Relaxed structures from a DFT study of Mn at the coincidence interface of Cu(111) with Ta-terminated rock-salt TaN(111)

They can include metastable forms and reference structures, such as a clean host or a free molecule. Learned potentials proposed many of the starting structures, and made any amorphous part.

A slab (Cu91MnN27Ta36, net moment 4.9 μB), relaxed in r2SCAN with the first 31 atoms held:
155
Lattice="8.849 2.1896 0 -6.3207 6.5687 0 0 0 35.55" pbc="T T F"
N 3.069 7.155 13.028
N 7.215 2.768 13.059
N 2.068 4.055 13.083
N 5.17 4.877 13.058
N -0.067 6.263 13.091
N 1.239 1.227 13.166
N 4.241 1.917 13.184
N -0.879 3.367 13.219
N -2.952 5.534 13.167
Ta 1.726 5.855 14.301
Ta -3.363 7.284 14.332
Ta 0.859 2.966 14.448
Ta 3.802 3.659 14.387
Ta -1.238 5.134 14.439
Ta 4.595 6.515 14.43
Ta -0.328 8.025 14.405
Ta 2.549 8.716 14.428
Ta 6.714 4.328 14.551
Cu 2.815 2.217 16.544
Cu 1.881 4.418 16.527
Cu 0.386 6.465 16.525
Cu 2.893 6.743 16.546
Cu 5.226 2.514 16.648
Cu 4.375 4.782 16.629
Cu -4.516 6.466 16.57
Cu -1.986 6.762 16.557
Cu 0.352 1.827 16.685
Cu 7.64 2.165 16.657
Cu -0.539 4.129 16.67
Cu -2.955 4.54 16.66
Cu -2.065 2.259 17.023
Ta -1.973 2.308 6.518
Ta 0.162 0.094 6.565
Ta 3.097 0.857 6.597
Ta 5.984 1.533 6.603
Ta 0.988 3.022 6.597
Ta 3.885 3.721 6.605
Ta -4.1 4.518 6.566
Ta -1.143 5.234 6.598
Ta 1.824 5.957 6.771
N -0.331 1.807 7.838
N 5.633 3.295 7.777
N -2.41 3.968 7.845
N 0.338 4.53 7.947
N 3.698 5.439 7.871
N -4.489 6.206 7.859
N 1.378 7.848 7.86
N 2.626 2.467 7.966
N -1.63 6.893 7.967
Ta 2.207 4.316 8.974
Ta 0.203 6.406 8.977
Ta 3.049 7.136 9.138
Ta 1.234 1.208 9.244
Ta 4.443 2.147 9.248
Ta 7.237 2.854 9.248
Ta 5.264 4.907 9.249
Ta -0.885 3.35 9.286
Ta -2.942 5.561 9.255
N 3.082 0.851 10.246
N 1.026 3.057 10.322
N -1.098 5.265 10.319
N 3.733 3.795 10.462
N 1.742 5.875 10.495
N -0.266 7.944 10.476
N 4.604 6.541 10.61
N 2.518 8.708 10.62
N 6.736 4.345 10.801
Ta 5.39 3.071 11.745
Ta -4.46 6.226 11.73
Ta -0.267 1.833 11.767
Ta 2.562 2.367 11.755
Ta -2.373 4.015 11.764
Ta 0.362 4.545 11.762
Ta -1.741 6.815 11.754
Ta 3.385 5.315 11.922
Ta 1.241 7.537 11.934
Cu 3.03 3.702 18.649
Cu 1.716 5.872 18.647
Cu 1.739 1.464 18.728
Cu 4.213 1.502 18.72
Cu -0.815 5.831 18.661
Cu -3.315 5.908 18.729
Cu 4.268 5.971 18.726
Cu 0.358 8.03 18.74
Cu 2.939 8.095 18.666
Cu 0.534 3.616 18.751
Cu -0.811 1.447 18.88
Cu -2.034 3.725 18.881
Cu 5.471 3.705 18.862
Cu 2.98 5.14 20.745
Cu 0.474 0.748 20.837
Cu 2.981 0.759 20.817
Cu 1.738 2.942 20.799
Cu 4.225 2.938 20.824
Cu 0.452 5.141 20.758
Cu -4.609 5.157 20.792
Cu -2.076 5.167 20.84
Cu -0.829 7.314 20.798
Cu 1.714 7.327 20.759
Cu 6.763 2.931 20.862
Cu -0.792 2.951 20.862
Cu 5.501 5.156 20.853
Cu 1.709 4.406 22.837
Cu 0.449 6.594 22.85
Cu 2.976 6.586 22.841
Cu -2.077 2.211 22.905
Cu 0.455 2.207 22.891
Cu 2.971 2.205 22.882
Cu 5.498 2.205 22.888
Cu 8.04 2.201 22.887
Cu -3.344 4.406 22.888
Cu -0.811 4.413 22.883
Cu 4.233 4.4 22.867
Cu -4.604 6.582 22.892
Cu -2.083 6.597 22.893
Cu 1.707 1.474 24.948
Cu 0.446 3.674 24.931
Cu 2.966 3.672 24.912
Cu 5.499 3.67 24.942
Cu -0.82 5.87 24.942
Cu 1.707 5.863 24.913
Cu 4.237 5.859 24.928
Cu 0.443 8.049 24.95
Cu -0.816 1.476 24.962
Cu 4.232 1.481 24.95
Cu -2.075 3.674 24.952
Cu -3.348 5.854 24.958
Cu 2.974 8.04 24.951
Cu 0.444 0.742 27.02
Cu 2.965 0.735 27
Cu -0.809 2.933 27.014
Cu 1.706 2.934 26.977
Cu 4.226 2.937 26.98
Cu 6.755 2.934 27.017
Cu -4.621 5.109 27.017
Cu -2.083 5.125 27.01
Cu 0.438 5.131 26.98
Cu 2.966 5.121 26.968
Cu 5.505 5.125 26.988
Cu -0.829 7.324 27.017
Cu 1.706 7.306 27.011
Cu -2.076 2.203 29.05
Cu 2.966 2.172 29.028
Cu 8.024 2.198 29.049
Cu -0.824 4.396 29.049
Cu 1.674 4.407 29.012
Cu 4.259 4.405 29.018
Cu 0.432 6.588 29.049
Cu 0.457 2.206 29.082
Cu 5.479 2.214 29.081
Cu -3.346 4.388 29.052
Cu -4.621 6.565 29.058
Cu -2.092 6.577 29.055
Cu 2.965 6.556 29.081
Mn 2.956 3.684 30.993

A slab (Cu91MnN27Ta36, net moment 4.8 μB), relaxed in r2SCAN with the first 31 atoms held:
155
Lattice="8.849 2.1896 0 -6.3207 6.5687 0 0 0 35.55" pbc="T T F"
N 3.069 7.155 13.028
N 7.215 2.768 13.059
N 2.068 4.055 13.083
N 5.17 4.877 13.058
N -0.067 6.263 13.091
N 1.239 1.227 13.166
N 4.241 1.917 13.184
N -0.879 3.367 13.219
N -2.952 5.534 13.167
Ta 1.726 5.855 14.301
Ta -3.363 7.284 14.332
Ta 0.859 2.966 14.448
Ta 3.802 3.659 14.387
Ta -1.238 5.134 14.439
Ta 4.595 6.515 14.43
Ta -0.328 8.025 14.405
Ta 2.549 8.716 14.428
Ta 6.714 4.328 14.551
Cu 2.815 2.217 16.544
Cu 1.881 4.418 16.527
Cu 0.386 6.465 16.525
Cu 2.893 6.743 16.546
Cu 5.226 2.514 16.648
Cu 4.375 4.782 16.629
Cu -4.516 6.466 16.57
Cu -1.986 6.762 16.557
Cu 0.352 1.827 16.685
Cu 7.64 2.165 16.657
Cu -0.539 4.129 16.67
Cu -2.955 4.54 16.66
Cu -2.065 2.259 17.023
Ta -1.971 2.309 6.517
Ta 0.163 0.095 6.564
Ta 3.098 0.857 6.597
Ta 5.985 1.534 6.603
Ta 0.989 3.023 6.597
Ta 3.887 3.721 6.605
Ta -4.098 4.518 6.564
Ta -1.142 5.234 6.598
Ta 1.825 5.958 6.771
N -0.329 1.807 7.837
N 5.634 3.295 7.777
N -2.409 3.968 7.845
N 0.339 4.531 7.947
N 3.698 5.441 7.87
N -4.488 6.206 7.858
N 1.381 7.847 7.859
N 2.627 2.467 7.966
N -1.629 6.893 7.967
Ta 2.208 4.316 8.974
Ta 0.204 6.407 8.976
Ta 3.051 7.137 9.14
Ta 1.235 1.207 9.244
Ta 4.443 2.147 9.248
Ta 7.238 2.854 9.247
Ta 5.263 4.908 9.248
Ta -0.884 3.35 9.286
Ta -2.942 5.56 9.255
N 3.083 0.851 10.246
N 1.027 3.057 10.321
N -1.098 5.265 10.32
N 3.734 3.795 10.463
N 1.743 5.875 10.495
N -0.266 7.945 10.476
N 4.605 6.541 10.611
N 2.518 8.709 10.621
N 6.735 4.346 10.8
Ta 5.391 3.071 11.746
Ta -4.46 6.226 11.73
Ta -0.267 1.834 11.767
Ta 2.562 2.367 11.754
Ta -2.373 4.015 11.764
Ta 0.362 4.545 11.762
Ta -1.74 6.816 11.754
Ta 3.385 5.316 11.922
Ta 1.241 7.537 11.933
Cu 1.716 5.873 18.647
Cu 1.739 1.467 18.73
Cu 4.213 1.503 18.72
Cu 3.029 3.703 18.651
Cu -0.814 5.832 18.662
Cu -3.316 5.91 18.73
Cu 4.266 5.973 18.724
Cu 0.357 8.03 18.738
Cu 2.939 8.097 18.665
Cu 0.535 3.618 18.752
Cu -0.81 1.449 18.879
Cu -2.034 3.726 18.881
Cu 5.469 3.706 18.861
Cu 2.978 5.141 20.747
Cu 0.475 0.752 20.837
Cu 2.982 0.762 20.822
Cu 1.74 2.945 20.805
Cu 4.224 2.938 20.825
Cu 0.455 5.142 20.762
Cu -4.61 5.161 20.789
Cu -2.075 5.169 20.838
Cu 5.497 5.158 20.85
Cu -0.828 7.314 20.799
Cu 1.713 7.329 20.757
Cu 6.761 2.932 20.856
Cu -0.79 2.954 20.86
Cu 2.973 6.589 22.837
Cu -2.078 2.212 22.892
Cu 0.457 2.211 22.895
Cu 2.974 2.208 22.894
Cu 5.498 2.203 22.883
Cu 8.038 2.204 22.88
Cu -3.346 4.411 22.879
Cu -0.807 4.414 22.88
Cu 1.712 4.407 22.852
Cu 4.229 4.4 22.866
Cu -4.604 6.587 22.892
Cu -2.079 6.597 22.898
Cu 0.451 6.593 22.854
Cu -0.819 1.479 24.948
Cu -2.078 3.676 24.93
Cu 0.45 3.676 24.942
Cu 2.97 3.673 24.938
Cu 5.496 3.667 24.927
Cu -0.812 5.865 24.949
Cu 1.708 5.864 24.929
Cu 4.231 5.863 24.915
Cu 0.443 8.047 24.945
Cu 2.97 8.044 24.942
Cu 1.71 1.478 24.96
Cu 4.237 1.479 24.96
Cu -3.346 5.859 24.954
Cu 0.437 0.742 27.009
Cu 2.969 0.737 27.017
Cu -0.822 2.94 26.993
Cu 1.709 2.935 27.007
Cu 4.236 2.932 26.997
Cu 6.756 2.933 26.993
Cu -4.621 5.117 26.996
Cu -2.081 5.121 27
Cu 0.44 5.122 27.012
Cu 2.969 5.127 26.987
Cu 5.496 5.125 26.957
Cu -0.82 7.318 27.021
Cu 1.708 7.308 27.01
Cu -2.06 2.184 29.02
Cu 0.443 2.197 29.047
Cu 8.028 2.189 29.049
Cu -3.352 4.42 29.026
Cu 1.695 4.389 29.049
Cu 4.203 4.374 29.021
Cu 2.965 2.197 29.052
Cu 5.498 2.22 29.081
Cu -0.839 4.381 29.08
Cu -4.618 6.579 29.053
Cu -2.082 6.587 29.058
Cu 0.441 6.578 29.053
Cu 2.981 6.566 29.077
Mn 5.498 5.107 30.994

A slab (Cu91MnN27Ta36, net moment 4.8 μB), relaxed in r2SCAN with the first 31 atoms held:
155
Lattice="8.849 2.1896 0 -6.3207 6.5687 0 0 0 35.55" pbc="T T F"
N 3.069 7.155 13.028
N 7.215 2.768 13.059
N 2.068 4.055 13.083
N 5.17 4.877 13.058
N -0.067 6.263 13.091
N 1.239 1.227 13.166
N 4.241 1.917 13.184
N -0.879 3.367 13.219
N -2.952 5.534 13.167
Ta 1.726 5.855 14.301
Ta -3.363 7.284 14.332
Ta 0.859 2.966 14.448
Ta 3.802 3.659 14.387
Ta -1.238 5.134 14.439
Ta 4.595 6.515 14.43
Ta -0.328 8.025 14.405
Ta 2.549 8.716 14.428
Ta 6.714 4.328 14.551
Cu 2.815 2.217 16.544
Cu 1.881 4.418 16.527
Cu 0.386 6.465 16.525
Cu 2.893 6.743 16.546
Cu 5.226 2.514 16.648
Cu 4.375 4.782 16.629
Cu -4.516 6.466 16.57
Cu -1.986 6.762 16.557
Cu 0.352 1.827 16.685
Cu 7.64 2.165 16.657
Cu -0.539 4.129 16.67
Cu -2.955 4.54 16.66
Cu -2.065 2.259 17.023
Ta -1.974 2.306 6.518
Ta 0.161 0.092 6.567
Ta 3.094 0.854 6.598
Ta 5.982 1.531 6.604
Ta 0.988 3.021 6.598
Ta 3.884 3.719 6.606
Ta -4.101 4.517 6.567
Ta -1.144 5.232 6.599
Ta 1.823 5.956 6.772
N -0.332 1.806 7.838
N 5.631 3.293 7.779
N -2.41 3.965 7.846
N 0.337 4.529 7.947
N 3.698 5.437 7.872
N -4.49 6.204 7.862
N 1.376 7.847 7.861
N 2.627 2.465 7.967
N -1.63 6.894 7.968
Ta 2.207 4.314 8.975
Ta 0.202 6.404 8.977
Ta 3.046 7.134 9.136
Ta 1.234 1.209 9.245
Ta 4.442 2.147 9.249
Ta 7.236 2.854 9.249
Ta 5.263 4.906 9.25
Ta -0.885 3.349 9.288
Ta -2.94 5.56 9.257
N 3.082 0.85 10.247
N 1.026 3.057 10.323
N -1.097 5.265 10.321
N 3.733 3.795 10.463
N 1.742 5.875 10.495
N -0.267 7.944 10.476
N 4.602 6.542 10.608
N 2.519 8.707 10.618
N 6.735 4.345 10.801
Ta 5.391 3.07 11.747
Ta -4.461 6.226 11.73
Ta -0.268 1.832 11.767
Ta 2.562 2.366 11.755
Ta -2.374 4.015 11.763
Ta 0.362 4.545 11.763
Ta -1.741 6.816 11.755
Ta 3.385 5.316 11.923
Ta 1.241 7.537 11.933
Cu 1.717 5.875 18.647
Cu 1.74 1.468 18.729
Cu 4.214 1.505 18.719
Cu 3.03 3.704 18.651
Cu -0.813 5.834 18.661
Cu -3.314 5.912 18.729
Cu 4.268 5.974 18.723
Cu 0.357 8.033 18.738
Cu 2.94 8.1 18.665
Cu 0.535 3.619 18.752
Cu -0.81 1.451 18.88
Cu -2.032 3.727 18.882
Cu 5.47 3.708 18.862
Cu 2.98 5.144 20.745
Cu 0.477 0.757 20.837
Cu 2.985 0.766 20.82
Cu 1.74 2.946 20.805
Cu 4.225 2.941 20.825
Cu 0.455 5.145 20.761
Cu -4.606 5.164 20.788
Cu -2.071 5.172 20.839
Cu -0.826 7.32 20.798
Cu 1.716 7.333 20.753
Cu 6.763 2.936 20.858
Cu -0.788 2.956 20.865
Cu 5.5 5.161 20.852
Cu 1.713 4.41 22.846
Cu 0.455 6.6 22.847
Cu 2.977 6.594 22.832
Cu -2.076 2.216 22.901
Cu 0.459 2.214 22.902
Cu 2.975 2.211 22.894
Cu 5.498 2.212 22.886
Cu 8.041 2.21 22.879
Cu -3.34 4.415 22.88
Cu -0.805 4.417 22.887
Cu 4.232 4.404 22.866
Cu -4.599 6.592 22.889
Cu -2.074 6.602 22.894
Cu -2.075 3.68 24.944
Cu 2.968 3.675 24.931
Cu 5.497 3.675 24.94
Cu -3.338 5.866 24.949
Cu -0.804 5.872 24.944
Cu 1.712 5.87 24.913
Cu 4.238 5.867 24.909
Cu 0.444 8.06 24.938
Cu 2.977 8.052 24.931
Cu -0.816 1.484 24.962
Cu 1.713 1.481 24.967
Cu 4.237 1.483 24.959
Cu 0.453 3.679 24.951
Cu 0.448 0.74 27.02
Cu 2.969 0.738 27.026
Cu -0.822 2.94 27.017
Cu 1.71 2.943 27.019
Cu 4.229 2.934 26.991
Cu 6.757 2.95 27.014
Cu -4.611 5.124 26.978
Cu -2.07 5.131 26.994
Cu 0.461 5.131 27.009
Cu 2.974 5.132 26.968
Cu 5.497 5.133 26.977
Cu -0.817 7.32 27.008
Cu 1.704 7.325 26.98
Cu 5.495 2.204 29.05
Cu 8.019 2.214 29.05
Cu -3.319 4.41 29.021
Cu 4.236 4.366 29.02
Cu 0.444 6.591 29.048
Cu 2.943 6.601 29.012
Cu -2.1 2.218 29.08
Cu 0.444 2.204 29.052
Cu 2.968 2.194 29.057
Cu -0.804 4.398 29.051
Cu 1.728 4.404 29.081
Cu -4.615 6.562 29.089
Cu -2.076 6.583 29.056
Mn 4.221 5.864 30.99

A slab (Cu91MnN27Ta36, net moment 4 μB), relaxed in r2SCAN with the first 31 atoms held:
155
Lattice="8.849 2.1896 0 -6.3207 6.5687 0 0 0 35.55" pbc="T T F"
N 3.069 7.155 13.028
N 7.215 2.768 13.059
N 2.068 4.055 13.083
N 5.17 4.877 13.058
N -0.067 6.263 13.091
N 1.239 1.227 13.166
N 4.241 1.917 13.184
N -0.879 3.367 13.219
N -2.952 5.534 13.167
Ta 1.726 5.855 14.301
Ta -3.363 7.284 14.332
Ta 0.859 2.966 14.448
Ta 3.802 3.659 14.387
Ta -1.238 5.134 14.439
Ta 4.595 6.515 14.43
Ta -0.328 8.025 14.405
Ta 2.549 8.716 14.428
Ta 6.714 4.328 14.551
Cu 2.815 2.217 16.544
Cu 1.881 4.418 16.527
Cu 0.386 6.465 16.525
Cu 2.893 6.743 16.546
Cu 5.226 2.514 16.648
Cu 4.375 4.782 16.629
Cu -4.516 6.466 16.57
Cu -1.986 6.762 16.557
Cu 0.352 1.827 16.685
Cu 7.64 2.165 16.657
Cu -0.539 4.129 16.67
Cu -2.955 4.54 16.66
Cu -2.065 2.259 17.023
Mn -1.021 3.658 4.462
Ta 0.175 0.091 6.505
Ta -1.988 2.278 6.506
Ta -4.073 4.513 6.476
Ta 3.119 0.868 6.566
Ta 6.003 1.554 6.611
Ta 1.03 3.037 6.567
Ta 3.916 3.733 6.606
Ta -1.109 5.275 6.607
Ta 1.844 5.965 6.733
N -0.296 1.803 7.791
N 5.619 3.272 7.825
N -2.408 3.976 7.799
N 3.674 5.509 7.839
N -4.486 6.195 7.798
N 1.439 7.811 7.845
N 0.376 4.535 7.935
N 2.636 2.463 7.962
N -1.623 6.926 7.983
Ta 2.23 4.321 8.979
Ta 0.225 6.407 8.985
Ta 1.224 1.173 9.207
Ta 7.282 2.841 9.233
Ta -0.882 3.343 9.241
Ta 5.248 4.945 9.231
Ta -2.965 5.546 9.209
Ta 3.102 7.186 9.202
Ta 4.427 2.135 9.287
N 3.07 0.833 10.237
N 1.025 3.041 10.293
N -1.11 5.257 10.291
N 3.738 3.813 10.473
N 1.747 5.875 10.506
N -0.246 7.949 10.47
N 4.63 6.537 10.658
N 2.516 8.731 10.672
N 6.731 4.345 10.77
Ta 2.558 2.37 11.745
Ta 5.392 3.068 11.738
Ta 0.357 4.54 11.745
Ta -4.454 6.234 11.734
Ta -1.732 6.814 11.743
Ta -0.269 1.853 11.771
Ta -2.353 4.015 11.765
Ta 3.376 5.319 11.933
Ta 1.242 7.531 11.941
Cu 1.717 5.873 18.647
Cu 1.741 1.469 18.728
Cu 4.214 1.505 18.72
Cu 3.031 3.705 18.651
Cu -0.813 5.833 18.662
Cu -3.315 5.911 18.729
Cu 4.268 5.973 18.725
Cu 0.358 8.032 18.738
Cu 2.941 8.098 18.665
Cu 0.535 3.619 18.751
Cu -0.81 1.45 18.879
Cu -2.034 3.727 18.881
Cu 5.47 3.708 18.862
Cu 2.981 5.144 20.748
Cu 0.477 0.755 20.833
Cu 2.984 0.766 20.818
Cu 1.741 2.948 20.801
Cu 4.226 2.944 20.827
Cu 0.455 5.145 20.76
Cu -4.607 5.163 20.79
Cu -2.074 5.172 20.839
Cu -0.826 7.32 20.797
Cu 1.717 7.331 20.755
Cu 6.763 2.937 20.858
Cu -0.79 2.956 20.861
Cu 5.499 5.161 20.854
Cu 1.714 4.411 22.845
Cu 0.454 6.599 22.846
Cu 2.979 6.593 22.84
Cu -2.077 2.218 22.899
Cu 0.459 2.215 22.889
Cu 2.976 2.216 22.89
Cu 5.5 2.214 22.886
Cu 8.043 2.209 22.875
Cu -3.343 4.415 22.887
Cu -0.808 4.418 22.881
Cu 4.233 4.408 22.874
Cu -4.599 6.593 22.887
Cu -2.077 6.606 22.893
Cu -0.814 1.484 24.946
Cu -2.078 3.682 24.946
Cu 0.45 3.68 24.934
Cu 2.971 3.681 24.936
Cu 5.5 3.68 24.945
Cu -0.811 5.873 24.937
Cu 1.713 5.869 24.918
Cu 4.239 5.869 24.932
Cu 0.449 8.057 24.934
Cu 2.979 8.051 24.935
Cu 1.713 1.486 24.951
Cu 4.239 1.492 24.953
Cu -3.341 5.869 24.952
Cu 0.447 0.748 27
Cu 2.974 0.752 27.008
Cu -0.817 2.941 26.996
Cu 1.708 2.942 26.998
Cu 4.234 2.944 27.001
Cu 6.765 2.942 26.996
Cu -4.61 5.13 26.999
Cu -2.078 5.134 27.001
Cu 0.448 5.133 26.99
Cu 2.972 5.133 26.99
Cu 5.501 5.134 26.997
Cu -0.817 7.322 26.999
Cu 1.71 7.32 26.99
Cu -2.083 2.21 29.037
Cu 0.445 2.208 29.039
Cu 2.973 2.21 29.044
Cu 5.501 2.211 29.039
Cu 8.03 2.208 29.037
Cu -3.345 4.4 29.04
Cu -0.816 4.399 29.038
Cu 1.71 4.399 29.036
Cu 4.237 4.401 29.038
Cu -4.611 6.587 29.044
Cu -2.08 6.59 29.044
Cu 0.447 6.588 29.036
Cu 2.973 6.588 29.036

A slab (Cu91MnN27Ta36, net moment 4.5 μB), relaxed in r2SCAN with the first 31 atoms held:
155
Lattice="8.849 2.1896 0 -6.3207 6.5687 0 0 0 35.55" pbc="T T F"
N 3.069 7.155 13.028
N 7.215 2.768 13.059
N 2.068 4.055 13.083
N 5.17 4.877 13.058
N -0.067 6.263 13.091
N 1.239 1.227 13.166
N 4.241 1.917 13.184
N -0.879 3.367 13.219
N -2.952 5.534 13.167
Ta 1.726 5.855 14.301
Ta -3.363 7.284 14.332
Ta 0.859 2.966 14.448
Ta 3.802 3.659 14.387
Ta -1.238 5.134 14.439
Ta 4.595 6.515 14.43
Ta -0.328 8.025 14.405
Ta 2.549 8.716 14.428
Ta 6.714 4.328 14.551
Cu 2.815 2.217 16.544
Cu 1.881 4.418 16.527
Cu 0.386 6.465 16.525
Cu 2.893 6.743 16.546
Cu 5.226 2.514 16.648
Cu 4.375 4.782 16.629
Cu -4.516 6.466 16.57
Cu -1.986 6.762 16.557
Cu 0.352 1.827 16.685
Cu 7.64 2.165 16.657
Cu -0.539 4.129 16.67
Cu -2.955 4.54 16.66
Cu -2.065 2.259 17.023
Mn -2.578 5.978 4.447
Ta 0.158 0.124 6.515
Ta -1.96 2.315 6.487
Ta -4.079 4.516 6.498
Ta 3.103 0.904 6.6
Ta 5.99 1.542 6.564
Ta 1.005 3.045 6.605
Ta 3.911 3.744 6.609
Ta -1.098 5.243 6.6
Ta 1.845 5.973 6.755
N -0.322 1.809 7.824
N 5.666 3.306 7.757
N -2.411 3.972 7.816
N -4.49 6.194 7.805
N 1.415 7.846 7.816
N 3.694 5.49 7.859
N 2.613 2.494 7.99
N 0.373 4.544 7.984
N -1.603 6.892 7.971
Ta 2.237 4.333 8.988
Ta 0.236 6.439 9
Ta 1.239 1.18 9.22
Ta 4.458 2.156 9.237
Ta 7.259 2.843 9.234
Ta 5.257 4.928 9.235
Ta -2.956 5.561 9.215
Ta 3.075 7.177 9.18
Ta -0.882 3.357 9.274
N 3.093 0.851 10.232
N 1.027 3.043 10.307
N -1.109 5.271 10.303
N 3.746 3.797 10.475
N 1.749 5.875 10.522
N -0.263 7.953 10.486
N 4.622 6.535 10.636
N 2.51 8.727 10.661
N 6.735 4.343 10.781
Ta 2.558 2.363 11.747
Ta -4.457 6.231 11.725
Ta -1.742 6.812 11.749
Ta -0.267 1.848 11.773
Ta 5.398 3.071 11.751
Ta -2.358 4.014 11.765
Ta 0.355 4.54 11.751
Ta 3.381 5.317 11.932
Ta 1.243 7.532 11.945
Cu 1.717 5.873 18.647
Cu 1.74 1.468 18.728
Cu 4.214 1.505 18.72
Cu 3.031 3.705 18.651
Cu -0.813 5.833 18.662
Cu -3.315 5.911 18.729
Cu 4.268 5.974 18.725
Cu 0.358 8.032 18.739
Cu 2.94 8.098 18.665
Cu 0.535 3.619 18.751
Cu -0.81 1.45 18.879
Cu -2.034 3.727 18.881
Cu 5.47 3.709 18.862
Cu 2.981 5.144 20.748
Cu 0.477 0.755 20.833
Cu 2.984 0.766 20.818
Cu 1.741 2.948 20.802
Cu 4.226 2.944 20.827
Cu 0.455 5.145 20.76
Cu -4.607 5.163 20.79
Cu -2.074 5.172 20.839
Cu -0.826 7.319 20.797
Cu 1.717 7.331 20.755
Cu 6.763 2.936 20.858
Cu -0.79 2.956 20.861
Cu 5.499 5.161 20.854
Cu 1.714 4.411 22.845
Cu 0.454 6.599 22.846
Cu 2.979 6.593 22.84
Cu -2.077 2.218 22.899
Cu 0.459 2.215 22.889
Cu 2.976 2.215 22.89
Cu 5.501 2.214 22.886
Cu 8.043 2.208 22.875
Cu -3.343 4.415 22.887
Cu -0.808 4.418 22.881
Cu 4.233 4.407 22.874
Cu -4.599 6.593 22.887
Cu -2.077 6.605 22.893
Cu -0.814 1.484 24.946
Cu -2.078 3.682 24.946
Cu 0.45 3.68 24.935
Cu 2.971 3.681 24.936
Cu 5.5 3.679 24.945
Cu -0.811 5.873 24.937
Cu 1.713 5.869 24.918
Cu 4.239 5.869 24.933
Cu 0.449 8.056 24.934
Cu 2.979 8.05 24.935
Cu 1.713 1.485 24.951
Cu 4.239 1.492 24.954
Cu -3.341 5.869 24.952
Cu 0.447 0.747 27
Cu 2.974 0.751 27.008
Cu -0.817 2.941 26.996
Cu 1.708 2.941 26.998
Cu 4.234 2.944 27.001
Cu 6.765 2.941 26.996
Cu -4.61 5.129 26.999
Cu -2.078 5.133 27.001
Cu 0.448 5.132 26.99
Cu 2.972 5.133 26.99
Cu 5.501 5.133 26.997
Cu -0.816 7.322 26.999
Cu 1.71 7.319 26.99
Cu -2.083 2.21 29.037
Cu 0.445 2.208 29.039
Cu 2.973 2.209 29.044
Cu 5.502 2.211 29.039
Cu 8.03 2.208 29.037
Cu -3.345 4.399 29.04
Cu -0.816 4.399 29.038
Cu 1.71 4.399 29.036
Cu 4.237 4.4 29.038
Cu -4.611 6.587 29.044
Cu -2.08 6.589 29.044
Cu 0.447 6.588 29.036
Cu 2.974 6.587 29.036
